First-principles data

| Crystal | System | Functional | Remark | Log10 of the rate constant in cm³ molecule⁻¹ s⁻¹ (100 °C, high-pressure limit) | Log10 of the rate constant in cm³ molecule⁻¹ s⁻¹ (200 °C, high-pressure limit) | Log10 of the rate constant in cm³ molecule⁻¹ s⁻¹ (300 °C, high-pressure limit) | Log10 of the rate constant in cm³ molecule⁻¹ s⁻¹ (400 °C, high-pressure limit) |
|---|---|---|---|---|---|---|---|
| the gas-phase ligand exchange Ru(Me-amd)2(CO)2 + Si2H6 → RuH(Me-amd)(CO)2 + CH3NC(CH3)N(CH3)SiH2SiH3 | Me-amd: N,N'-dimethylacetamidinate | transition-state theory with Eckart tunneling on r²SCAN-D4//ωB97X-D3(BJ) | not checked against measurements | -27.9 | -25.5 | -23.9 | -22.7 |